LaTaO4 [I-4m2] | GW (G0W0@PBEsol) | calculated smallest direct gap 4.551 eV